Simulation summary

Crystal & Case & Functional & Remark & Change from the bulk in the spacing between cation layers 7 and 8 (counted from the polarization's positive face) [%] \\
\hline
a free-standing (101) film of 8 cation layers cut from polar orthorhombic (Pca21) ZrO2 & polar axis c, with 3 NH3 taken up on each face per 37 Å² cell & r2SCAN+rVV10 & not checked against measurements; it may have no barrier to the lower form; only metastable & -3.4 \\